Simulation summary

compound  symmetry  system  method  mean density of states in a window of roughly ±0.2 eV centred on E_F [states/eV per atom]
TiVC2 (10-10) surface  R-3m  slab thickness = 5.2 Å  DFT (PBE)  0.597